Crystal  experimental value  Functional  Result
CdTe(110) [F-43m]/TiO2(110) [P4_2/mnm] interface  the interface of TiO2 with CdTe: conduction band offset = 0.7 eV (CdTe's edge is the higher, from measured band energies plus literature band gaps, XPS and UPS)  r2SCAN+rVV10 with HSE06 band edges  valence-band offset (CdTe minus TiO2) 2.48 eV; conduction-band offset (CdTe minus TiO2) 0.396 eV
Cs2PbCl6(110) [Fm-3m]/AgLaOS(102) [P4/nmm] interface  -  r2SCAN+rVV10 with HSE06 band edges  valence-band offset (Cs2PbCl6 minus AgLaOS) -1.76 eV; conduction-band offset (Cs2PbCl6 minus AgLaOS) -1.73 eV
Al5C3N(0001) [P6_3/mmc]/BaAl2O4(0001) [P6_322] interface  -  r2SCAN+rVV10 with HSE06 band edges  valence-band offset (Al5C3N minus BaAl2O4) 3.06 eV; conduction-band offset (Al5C3N minus BaAl2O4) -0.269 eV
F-43m ZnTe(100) on I-42m Cu2HgSiTe4(001)  -  r2SCAN+rVV10 with HSE06 band edges  valence-band offset (ZnTe minus Cu2HgSiTe4) 0.245 eV; conduction-band offset (ZnTe minus Cu2HgSiTe4) 1.59 eV
SnO2(101) [P4_2/mnm]/TiS3(001) [P2_1/m] interface, coincidence cell 3  -  r2SCAN+rVV10 with HSE06 band edges  valence-band offset (SnO2 minus TiS3) -1.74 eV; conduction-band offset (SnO2 minus TiS3) 0.0219 eV
C2/c ZrMo2O8(001) on Pnma Sb2Se3(100)  -  r2SCAN+rVV10 with HSE06 band edges  valence-band offset (ZrMo2O8 minus Sb2Se3) -3.20 eV; conduction-band offset (ZrMo2O8 minus Sb2Se3) -0.212 eV
Ge2Sb2Te5(0001) [P-3m1]/SrSiO3(10-1) [C2/c] interface  -  r2SCAN+rVV10 with HSE06 band edges  valence-band offset (Ge2Sb2Te5 minus SrSiO3) 3.45 eV; conduction-band offset (Ge2Sb2Te5 minus SrSiO3) -2.67 eV
Sb2S3(101) [Pnma]/SiGe(110) [F-43m] interface, coincidence cell 2  -  r2SCAN+rVV10 with HSE06 band edges  valence-band offset (Sb2S3 minus SiGe) -0.857 eV; conduction-band offset (Sb2S3 minus SiGe) -0.0802 eV
LaCuO2(01-12) [R-3m]/CaZnF4(101) [I4_1/a] interface  -  r2SCAN+rVV10 with HSE06 band edges  valence-band offset (LaCuO2 minus CaZnF4) 4.22 eV; conduction-band offset (LaCuO2 minus CaZnF4) 0.212 eV
TiNiSn(100) [F-43m]/MgSe(100) [Fm-3m] interface  -  r2SCAN+rVV10 with HSE06 band edges  valence-band offset (TiNiSn minus MgSe) 1.54 eV; conduction-band offset (TiNiSn minus MgSe) -0.397 eV
P21/c SrNb2O6(011) on P-3m1 ZrS2(0001)  -  r2SCAN+rVV10 with HSE06 band edges  valence-band offset (SrNb2O6 minus ZrS2) 0.149 eV; conduction-band offset (SrNb2O6 minus ZrS2) 2.99 eV
YI3(0001) [R-3]/Cu2WS4(001) [I-42m] interface  -  r2SCAN+rVV10 with HSE06 band edges  valence-band offset (YI3 minus Cu2WS4) -0.426 eV; conduction-band offset (YI3 minus Cu2WS4) 0.653 eV